DFT-PBE gives the MnFe2(010) surface in Cmmm, #65 (6.0 Å thin film) (remark: doubtful) a vacuum work function of 4.73 eV. PET-OMAD-S (machine-learned potential) predicts that Mg4Zn2S3Te3 in Cm, #8 has a heat of formation of -0.89 eV/atom. DFT-PBEsol gives the HfTiGe2(010) surface in P2_1/m, #11 (7.6 Å thin film) a mean NN distance of 2.569 Å, a separation of the film's two opposite outermost atomic planes of 5.997 Å and a min. internuclear distance of 2.492 Å. DFT-PBEsol gives the (100) surface of In2AlNSb2 in I-4m2 (4.1 Å film) an electronic DOS in a window of about ±0.2 eV centered on the Fermi energy of 0.161 states/eV per atom.